MACE-MPA-0 (machine-learned potential) predicts that a neutral Ru vacancy (V_Ru) in Al3RhRu2 [P-3m1] (supercell size: 36 atoms, reference: pure elements) has an energy of formation of 1.48 eV.
HSE06 hybrid DFT predicts that the (010) surface of FeCr2Se4 [C2/m] (3.6 Å film) (remark: doubtful: it includes the strain energy of another functional's geometry) has a surface energy of 0.54 J/m².
vdW-DF2 predicts that Mo2V2Se7Te [Cm] has an average DOS within approximately ±0.4 eV of the Fermi level of 0.263 states/eV per atom, a spin polarization near the Fermi level of -29.08 % and a maximum spin magnetic moment on a single atom of 0.951 μ_B.
r2SCAN meta-GGA gives F substituting for N (F_N) in c-Zr3N4 (1 in every 16 substituted) a substitutional energy of -0.99 eV.